r2SCAN run on WRh intermetallic [#51], (001) surface plane finished: adsorption energy of intact H₂O (r²SCAN) = -0.44 eV
r2SCAN run on CsCl-type RuSi [Pm-3m], (110) surface finished: adsorption energy of intact H₂O (r²SCAN) = -0.36 eV
r2SCAN run on Cu2GaS3 [Imm2], (100) surface finished: adsorption energy of intact H₂O (r²SCAN) = -0.59 eV
r2SCAN run on zirconium mercury carbide Zr₃Hg₂C₂ [#166], (0001) surface plane finished: adsorption energy of intact H₂O (r²SCAN) = -0.30 eV
r2SCAN run on (01-1)-oriented As₁₆GaIn₁₃LiMgMn surface [#1] finished: adsorption energy of intact H₂O (r²SCAN) = -1.06 eV
r2SCAN run on (001)-oriented GeSiW₆ surface [#51] finished: adsorption energy of intact H₂O (r²SCAN) = -0.38 eV
r2SCAN run on Nb2InC [R-3m], (0001) surface finished: adsorption energy of intact H₂O (r²SCAN) = -0.30 eV
r2SCAN run on Ni2Ge [Pnma], (100) surface finished: adsorption energy of intact H₂O (r²SCAN) = -0.63 eV
r2SCAN run on (010)-oriented Al₂₃S₂₂Te₁₄V surface [#1] finished: adsorption energy of intact H₂O (r²SCAN) = -1.61 eV
r2SCAN run on Ta6Au5C4 [P3m1], (0001) surface finished: adsorption energy of intact H₂O (r²SCAN) = -0.28 eV
r2SCAN run on Co3RuPd2 [P4/mmm], (103) surface finished: adsorption energy of intact H₂O (r²SCAN) = -0.61 eV
r2SCAN run on Pd₆HgAl intermetallic [#225], (111) surface plane finished: adsorption energy of intact H₂O (r²SCAN) = -0.38 eV
r2SCAN run on (110)-oriented rock-salt manganese mononitride surface [#225] finished: adsorption energy of intact H₂O (r²SCAN) = -0.67 eV
r2SCAN run on niobium gold carbide Nb₂AuC [#63], (010) surface plane finished: adsorption energy of intact H₂O (r²SCAN) = -0.46 eV
r2SCAN run on iridium silicide Ir₃Si [#63], (010) surface plane finished: adsorption energy of intact H₂O (r²SCAN) = -0.39 eV
r2SCAN run on (0001)-oriented Co₂GeSi₃ surface [#166] finished: adsorption energy of intact H₂O (r²SCAN) = -0.13 eV
r2SCAN run on (001)-oriented BHf₅N₄ surface [#87] finished: adsorption energy of intact H₂O (r²SCAN) = -0.82 eV
r2SCAN run on (001)-oriented S₄Sc₄Se surface [#87] finished: adsorption energy of intact H₂O (r²SCAN) = -0.83 eV
r2SCAN run on Ta₃₃Zn₇ intermetallic [#11], (001) surface plane finished: adsorption energy of intact H₂O (r²SCAN) = -0.39 eV
r2SCAN run on NiPt [Fd-3m], (111) surface finished: adsorption energy of intact H₂O (r²SCAN) = -0.56 eV
r2SCAN run on Ru₂ZnSn intermetallic [#225], (110) surface plane finished: adsorption energy of intact H₂O (r²SCAN) = -0.46 eV
r2SCAN run on Sc2Rh3Cd2 [I4/mmm], (001) surface finished: adsorption energy of intact H₂O (r²SCAN) = -0.25 eV
r2SCAN run on CsHgBr2Cl [P4/mmm], (101) surface finished: adsorption energy of intact H₂O (r²SCAN) = -0.44 eV
r2SCAN run on Ta₂WCu intermetallic [#129], (001) surface plane finished: adsorption energy of intact H₂O (r²SCAN) = -0.48 eV
r2SCAN run on strontium iridium oxide Sr₃Ir₂O₇ [#15], (100) surface plane finished: adsorption energy of intact H₂O (r²SCAN) = -0.95 eV
r2SCAN run on manganese nitride Mn₃N [#129], (001) surface plane finished: adsorption energy of intact H₂O (r²SCAN) = -0.45 eV
r2SCAN run on (001)-oriented As₃STh₂ surface [#11] finished: adsorption energy of intact H₂O (r²SCAN) = -0.85 eV